At the PET-OMat-S (machine-learned potential) level, Hf5SiN8 (space group R-3m, #166) shows a ΔE_f of -1.45 eV atom⁻¹.